{"compound": "Mo3CrN4", "space_group": "P-6m2", "method": "SevenNet-l3i5 (machine-learned potential)", "E_form [eV/atom]": -0.41}
{"compound": "Sn4Ge3", "space_group": "C2/m", "method": "DFT (PBEsol)", "E_form [eV/atom]": 0.14}
{"compound": "GaAlS3", "space_group": "C2/m", "method": "PBE+D3", "remark": "doubtful: it includes the strain energy of another functional's geometry", "E_form [eV/atom]": -0.94}
{"compound": "CaAs3", "space_group": "C2/m", "method": "DFT (PBEsol)", "E_form [eV/atom]": -0.57}
{"compound": "SnPbSi4C3Ge3", "space_group": "Cm", "method": "DFT (PBE)", "remark": "doubtful: it includes the strain energy of another functional's geometry", "E_form [eV/atom]": 0.56}
{"compound": "Sr2HfRuO6", "space_group": "I4/m", "method": "DFT (r2SCAN)", "remark": "doubtful: it includes the strain energy of another functional's geometry", "E_form [eV/atom]": -2.91}
{"compound": "In2Te3", "space_group": "R-3m", "system": "two-dimensional structure, layer count 1", "method": "MACE-MPA-0 (machine-learned potential)", "remark": "doubtful: it includes the strain energy of another functional's geometry", "E_form [eV/atom]": -0.27}
{"compound": "NaMnFeAs2", "space_group": "Cmme", "method": "DFT (PBE)", "remark": "doubtful: it includes the strain energy of another functional's geometry", "E_form [eV/atom]": -0.19}